First-principles data

Q: What does HSE give for BiPoONF2 (Pmm2)?
A: The computed minimum vertical gap between the valence and conduction bands is 1.73 eV.